Within DFT (PBEsol), FrCsAgGaF6 in F-43m is found to have an average high-frequency dielectric constant of 2.804, a directionally averaged long-wavelength refractive index of 1.675 and a refractive index difference ne − no of 0.000.
Be2SeTe in I-42d was studied in DFT (PBEsol), where its average high-frequency dielectric constant equals 6.953, its directionally averaged long-wavelength refractive index equals 2.637 and its refractive index difference ne − no equals 0.004.
Within r2SCAN meta-GGA, Li2InGaS3Se in P1, no. 1 is found to have an average high-frequency dielectric constant of 4.792 and a directionally averaged long-wavelength refractive index of 2.189.
CdGaAlSSe3 in P1, no. 1 was studied in r2SCAN+D3(BJ), where its average high-frequency dielectric constant equals 5.711 and its directionally averaged long-wavelength refractive index equals 2.390.
Cs2ZnPo2 in P-1 was studied in DFT (PBEsol), where its average high-frequency dielectric constant equals 5.212 and its directionally averaged long-wavelength refractive index equals 2.283.
Within r2SCAN meta-GGA, Rb2ScInIBr5 in P1, no. 1 is found to have an average high-frequency dielectric constant of 3.657 and a directionally averaged long-wavelength refractive index of 1.912.
Within DFT (PBEsol), Sb2OSe2 in Cmc21, no. 36 (remark: doubtful) is found to have an average high-frequency dielectric constant of 19.51 and a directionally averaged long-wavelength refractive index of 4.417.
ordered Cd0.25Zn0.75Te in P-4m2, no. 115 was studied in r2SCAN+D3(BJ), where its average high-frequency dielectric constant equals 7.797 and its directionally averaged long-wavelength refractive index equals 2.792.
CuAl3As2Te2 in P-4m2, no. 115 was studied in r2SCAN+D3(BJ)-ATM (remark: doubtful), where its average high-frequency dielectric constant equals 8.495 and its directionally averaged long-wavelength refractive index equals 2.915.
HfGeO4 in I-4m2 was studied in r2SCAN+D3(BJ), where its average high-frequency dielectric constant equals 3.912, its directionally averaged long-wavelength refractive index equals 1.978 and its refractive index difference ne − no equals 0.014.
Within GAM, LaGaO3 in P63/mmc, no. 194 is found to have an average high-frequency dielectric constant of 4.361, a directionally averaged long-wavelength refractive index of 2.088 and a refractive index difference ne − no of -0.013.
Within DFT (PBEsol), Bi2In2S3O3 in P1, no. 1 is found to have an average high-frequency dielectric constant of 8.592 and a directionally averaged long-wavelength refractive index of 2.931.
Na2BeGeS4 in I-4 was studied in DFT (PBEsol), where its average high-frequency dielectric constant equals 4.977, its directionally averaged long-wavelength refractive index equals 2.231 and its refractive index difference ne − no equals -0.012.
Within r2SCAN+D4, LuOF in P21/c, no. 14 is found to have an average high-frequency dielectric constant of 3.145 and a directionally averaged long-wavelength refractive index of 1.774.
Within AM05, Ca2AlAsO6 in Fm-3m, no. 225 is found to have an average high-frequency dielectric constant of 3.922, a directionally averaged long-wavelength refractive index of 1.980 and a refractive index difference ne − no of 0.000.
GaB4AsP3Sb in P1, no. 1 was studied in r2SCAN meta-GGA, where its average high-frequency dielectric constant equals 10.32 and its directionally averaged long-wavelength refractive index equals 3.213.